{"compound": "Dy5Bi4Te", "space_group": "#87", "method": "r2SCAN+rVV10", "theoretical density [g/cm3]": 9.73, "energy above the lowest-energy combination of other phases [meV per atom]": 0, "total DOS at the Fermi energy [per eV per atom]": 0.22}
{"compound": "Li6Ba2Mg", "space_group": "#12", "method": "r2SCAN+rVV10", "atomic volume [Å³ per atom]": 30.9}
{"compound": "BaPt3Ga2", "space_group": "#191", "method": "DFT (LDA)", "mean formation energy of a set of vacancies [eV]": 1.19}
{"compound": "KMnPO4·H2O", "space_group": "Pmn21", "system": "(120) surface", "method": "r2SCAN+U+rVV10", "E_surf [J m-2]": 0.60}
{"compound": "CuGa3As2Te2", "space_group": "#115", "system": "nickel at an interstitial site (Ni_i)", "method": "r2SCAN+rVV10, against HSE06's band edges", "donor level below the CBM [eV]": 0.76, "depth of the defect's deepest level from the nearer band edge [eV]": 0.17}
{"compound": "Ir2Ge3(10-10) surface", "space_group": "#194", "method": "DFT-r2SCAN", "E_surf [J m-2]": 1.12}
{"compound": "BaHf3N4", "space_group": "#194", "method": "DFT-r2SCAN", "theoretical density [g/cm3]": 11.24, "energy above the lowest-energy combination of other phases [meV per atom]": 64, "cohesion energy [eV per atom]": 6.72, "total DOS at the Fermi energy [per eV per atom]": 0.25}
{"compound": "G-phase Nb6Co16Ge7", "method": "DFT-r2SCAN", "incompressibility [GPa]": 208}
{"compound": "enargite-type Cu3SbS4", "method": "r2SCAN+rVV10", "incompressibility [GPa]": 80}
{"compound": "HfTi4N4(001) surface", "space_group": "#87", "method": "RPBE", "remark": "on (001), nearest to Ti", "E_a(N2(g) dissociative adsorption, RPBE) [eV]": 0.13}
{"compound": "ordered In0.875Ga0.125P", "space_group": "#216", "system": "aluminum at an interstitial site (Al_i)", "method": "a hydrogen-like model (on r2SCAN+rVV10's band mass)", "remark": "a hydrogen-like estimate", "donor level below the CBM [eV]": 0.01}
{"compound": "chalcopyrite AgAlSe2", "space_group": "I-42d", "method": "DFT-r2SCAN", "total magnetic moment per atom [μB per atom]": 0.00}
{"compound": "SrCo2O4", "space_group": "#11", "method": "DFT-r2SCAN", "total magnetic moment per atom [μB per atom]": 0.00}
{"compound": "Ba5Cr5O14", "space_group": "P-3m1", "method": "DFT-r2SCAN", "atomic volume [Å³ per atom]": 14.2}
{"compound": "Sc4Ti3O12", "space_group": "P-1", "method": "DFT-r2SCAN", "electronic contribution to the dielectric constant from r2SCAN": 5.32}
{"compound": "InGa2AlO6", "space_group": "C2/c", "method": "DFT-r2SCAN", "incompressibility [GPa]": 182}
{"compound": "LiNdGeO4(010) surface", "space_group": "#60", "method": "DFT-r2SCAN", "E_surf [J m-2]": 1.08}
{"compound": "praseodymium monosilicide", "space_group": "#62", "method": "DFT-r2SCAN", "theoretical density [g/cm3]": 5.66, "energy above the lowest-energy combination of other phases [meV per atom]": -38, "total DOS at the Fermi energy [per eV per atom]": 0.66, "experimental value": "density = 5.84 g/cm³ (FeB type, X-ray density)"}
{"compound": "Mo2AlC MAX phase(10-10) surface", "method": "DFT-r2SCAN", "E_surf [J m-2]": 1.93}
{"compound": "ZrTaN3(100) surface", "space_group": "#62", "method": "DFT-r2SCAN", "E_vac − E_VBM [eV]": 5.67}
{"compound": "SmZn3P3", "space_group": "P63/mmc", "method": "DFT-r2SCAN", "remark": "4f moments left out", "total magnetic moment per atom [μB per atom]": 0.00}
{"compound": "ZrMn6AlSn5", "space_group": "P-6m2", "method": "DFT-r2SCAN", "G [GPa]": 58, "Young's modulus [GPa]": 138}
{"compound": "Nb3Sb5O15", "space_group": "#30", "method": "r2SCAN+rVV10", "total magnetic moment per atom [μB per atom]": 0.00}
{"compound": "yttrium diselenide(011) surface", "space_group": "#71", "method": "r2SCAN+rVV10", "E_vac − E_VBM [eV]": 5.81}